Computed values

BLYP gives La2Ru3Pt (space group R-3m) a density of electronic states g(E) within roughly 0.2 eV on either side of the Fermi level of 0.713 states/eV per atom. LDA gives MnRh₂Al₃ (space group P4/mmm) ((001) in-plane biaxial strain of +0.75%) a density of electronic states g(E) within roughly 0.2 eV on either side of the Fermi level of 0.473 states/eV per atom, a spin polarization ratio near the Fermi energy of -65.52 %, a maximum spin magnetic moment on a single atom of 1.448 μB, a strain energy of 1.438 meV per atom and a mean in-plane stress σ_∥ (positive = tensile) of 2.659 GPa. MS0 gives BePbGe2P4 (space group I-4) (on the lattice of BeCdGe2P4) a density of electronic states g(E) within roughly 0.2 eV on either side of the Fermi level of 0.444 states/eV per atom. r2SCAN gives Rh₃Zn (space group P4/mmm) a density of electronic states g(E) within roughly 0.2 eV on either side of the Fermi level of 1.066 states/eV per atom, a direction-averaged Drude plasma frequency of 5.837 eV, a ħω_p,ab of 6.324 eV, a c-axis Drude plasma frequency of 4.713 eV, a direction-averaged ρλ of 7.086 10⁻¹⁶ Ω m² and a (ρλ)_ab of 6.232 10⁻¹⁶ Ω m². OFR2 gives Ca₂ZnNi₂ (space group Immm) ((100) in-plane biaxial strain of +0.8%) a density of electronic states g(E) within roughly 0.2 eV on either side of the Fermi level of 0.516 states/eV per atom, a strain energy of 0.476 meV per atom and a mean in-plane stress σ_∥ (positive = tensile) of 0.690 GPa. HISS predicts that Ti₃RePd₂ (space group P4/mmm) has a density of electronic states g(E) within roughly 0.2 eV on either side of the Fermi level of 0.349 states/eV per atom. PBEsol gives TiMoCu₂ (space group Imm2) (in the TiMoAl₂ lattice) a density of electronic states g(E) within roughly 0.2 eV on either side of the Fermi level of 1.243 states/eV per atom, an average band velocity magnitude at E_F of 1.729 10⁵ m/s, a direction-averaged Drude plasma frequency of 2.824 eV and a direction-averaged ρλ of 12.21 10⁻¹⁶ Ω m². r2SCAN+SOC predicts that IrCu2Al3 (space group P-3m1) has a density of electronic states g(E) within roughly 0.2 eV on either side of the Fermi level of 0.257 states/eV per atom. HSEsol predicts that CaZnAl (space group P4/nmm) has a density of electronic states g(E) within roughly 0.2 eV on either side of the Fermi level of 0.425 states/eV per atom. r2SCAN+SOC gives PtNiGe₂Si₂ (space group R3̄m) (-1.2% [0001] uniaxial strain) a density of electronic states g(E) within roughly 0.2 eV on either side of the Fermi level of 0.313 states/eV per atom. HSE06 predicts that Nb₂W₅ (space group R3̄m) ((0001) in-plane biaxial strain of -0.5%) has a density of electronic states g(E) within roughly 0.2 eV on either side of the Fermi level of 0.340 states/eV per atom and a strain energy of 0.764 meV per atom. LDA gives CSiGe₂ (space group Pmm2) a density of electronic states g(E) within roughly 0.2 eV on either side of the Fermi level of 0.220 states/eV per atom and an average band velocity magnitude at E_F of 9.255 10⁵ m/s. HSE06 predicts that TaIrPtNi (space group I4̄m2) has a density of electronic states g(E) within roughly 0.2 eV on either side of the Fermi level of 0.429 states/eV per atom and an average band velocity magnitude at E_F of 5.244 10⁵ m/s. HSE06 predicts that ordered Nb₀.₂₅Ta₀.₇₅ (space group P4₂/mmc) (in the NbW₃ lattice) has a density of electronic states g(E) within roughly 0.2 eV on either side of the Fermi level of 0.626 states/eV per atom. r2SCAN gives Ga₂Al₂N₃Sb (space group Cmm2) a density of electronic states g(E) within roughly 0.2 eV on either side of the Fermi level of 0.288 states/eV per atom. WC gives Sc₃RuAg₂ (space group P4/mmm) (-1% [001] uniaxial strain) a density of electronic states g(E) within roughly 0.2 eV on either side of the Fermi level of 0.668 states/eV per atom.